We ran r2SCAN shifted to the HSE06 gap on Li2Rh2US6 [C2/m] and found that its refractive index n for 589 nm light polarised almost normal to the a–b plane is 2.71, its refractive index at 589 nm for light polarized at 4° to b is 3.40 and its RI at 589 nm (vibration direction 5° from a) is 3.81. We ran r2SCAN on BaScPd2Ga2 [P-3m1] and found that its G is 14.7 GPa, its Young's modulus (Y) is 41.1 GPa, its Poisson's ratio is 0.40, its density is 6.67 g/cc, its bulk modulus B is 66.1 GPa and its universal elastic anisotropy (AU) is 4.1. When TlPuSiS4 [P-1] is calculated with r2SCAN+rVV10, the absolute value of the spin moment μS at the Pu site (SOC included) is 4.58 μB and the total spin magnetic moment with spin-orbit coupling is 4.85 μB per formula unit. When Ho6NpO12 [R-3] is calculated with r2SCAN, the electron effective mass mn* (density of states) is 24 m_e, the conduction band effective density of states Nc at 300 K is 3e+21 cm^-3, the energy of the next same-spin conduction band above the lowest conduction band is 0.00 eV, the energy offset to the CBM of the other spin channel is 0.08 eV, the mdh* is 17 m_e and the effective density of states in the valence band at 300 K is 1.8e+21 cm^-3. We ran r2SCAN with spin–orbit coupling on C5H3BrO2 [P2_1/c] and found that its electronic band gap at the r2SCAN+SOC level is 2.62 eV. When CsTiSe2S [P-1] is calculated with HSE06, the calculated electronic band gap is 1.67 eV. We ran r2SCAN+rVV10 on Cs2KInCl5 [Cmc2_1] and found that its mean Bader basin volume V_Bader of Cs is 37.9 Å³, its mean Bader basin volume V_Bader of K is 21.9 Å³, its mean Bader basin volume V_Bader of In is 21.1 Å³ and its mean Bader basin volume V_Bader of Cl is 34.8 Å³. When FeNi14Al [Amm2] is calculated with r2SCAN, the nearest-neighbour bond length d(Fe–Ni) is 2.46 Å, the shortest Ni–Ni bond length is 2.46 Å and the nearest-neighbour bond length d(Ni–Al) is 2.47 Å. When RbPuSeS [R3m] is calculated with r2SCAN+rVV10, the principal EFG component Vzz at the S site is -0.59 ×10²¹ V/m², the EFG asymmetry (S) is 0.23, the magnitude of the S quadrupole coupling constant is 0.988 MHz and the highest NQR transition frequency for S is 0.498 MHz. When GaPO4 (gallium orthophosphate) [P2_1] is calculated with r2SCAN, the electron effective mass is 0.55 m_e. When Th3P4-type Nd3Te4 is calculated with r2SCAN+rVV10, the 450 nm reflectance is 39 %, the 550 nm reflectance is 37 %, the 633 nm reflectance is 30 % and the 650 nm reflectance is 29 %. When SrCaAu3 [Cmcm] is calculated with r2SCAN, the principal EFG component Vzz at the Sr site is 1.95 ×10²¹ V/m², the EFG asymmetry (Sr) is 0.35, the magnitude of the Sr quadrupole coupling constant is 14.4 MHz, the highest NQR transition frequency for Sr is 2.37 MHz, the principal EFG component Vzz at the Ca site is 0.59 ×10²¹ V/m² and the EFG asymmetry (Ca) is 0.08. We ran r2SCAN on PaPuP2 [R-3m] and found that its absolute value of the spin moment μS at the Pa site (SOC included) is 0.07 μB, its absolute value of the spin moment μS at the Pu site (SOC included) is 4.48 μB and its total spin magnetic moment with spin-orbit coupling is 4.80 μB per formula unit. We ran r2SCAN+rVV10 on Ba5As2O2 [Fmmm] and found that its convex hull distance ΔE_hull is 31 meV atom⁻¹, its cohesion energy is 4.55 eV/atom and its density is 5.02 g/cc. When Ca2Pd5Au12 [R-3m] is calculated with r2SCAN, the mean Bader basin volume V_Bader of Ca is 14.4 Å³, the mean Bader basin volume V_Bader of Pd is 16.5 Å³ and the mean Bader basin volume V_Bader of Au is 20.4 Å³. We ran r2SCAN on BaPt6B4 [P-3m1] and found that its volume is 16.0 Å³/atom. We ran r2SCAN on PdGe2 [Cmce] and found that its resistivity–mean free path product along the worst axis is 34.6 ×10⁻¹⁶ Ω m². When EuIr2B2 [Fddd] is calculated with r2SCAN, the volume-normalised absorption cross-section of a small spherical particle in water over 400–700 nm is 12 μm²/μm³ and the volume-normalised absorption cross-section of a small spherical particle in water over 700–1350 nm is 7.8 μm²/μm³. We ran r2SCAN on Tm2Au2In [P4/mbm] and found that its real part of the relative permittivity at 633 nm is -10 and its ε″(633 nm) is 18. We ran HSE06 on MgAl2O4 (magnesium aluminum oxide) [R3m] and found that its calculated direct gap Eg^dir is 6.36 eV and its bandgap calculated with spin–orbit coupling (SOC) is 6.35 eV. When ScZr2Ga2 [P4/mbm] is calculated with r2SCAN, the shortest Ga–Ga bond length is 2.53 Å, the nearest-neighbour bond length d(Zr–Ga) is 2.81 Å and the nearest-neighbour bond length d(Sc–Ga) is 2.87 Å. We ran r2SCAN on ZnTiF6 (zinc hexafluorotitanate) [R-3] and found that its E(VB) − E(VB−1) is 0.00 eV. We ran r2SCAN on Sc3RhPdGa3Ge [P-6] and found that its real part of the relative permittivity at 633 nm is 2.3 and its ε″(633 nm) is 23. We ran r2SCAN+rVV10 on CsCeSeF2 [Cmcm] and found that its 4p orbital population per Se atom (occupied states) is 4.7, its mean energy of the filled selenium 4p states measured from the Fermi level is -2.89 eV, its 2p orbital population per F atom (occupied states) is 5.6 and its mean energy of the filled fluorine 2p states measured from the Fermi level is -5.40 eV.